Computed values

non-crystalline InGaZnO4 formed by cooling at 3 kelvin per picosecond, Zn atom (bonded to 4 O; 2.71 Å from the defect) at an O vacancy (charge +2; the missing O was bonded to 1 Ga and 2 Zn; nearest metals Ga at 2.0 Å, Zn at 2.1 Å, Zn at 2.7 Å, Ga at 3.1 Å and Ga at 3.1 Å); HSE06 on r2SCAN geometries (remark: such values missed their lab check; a learned potential made the glass; the structure isn't a minimum in HSE06; includes a lasting rearrangement of the glass); C_Q (e²qQ/h) of ⁶⁷Zn: 33.6 MHz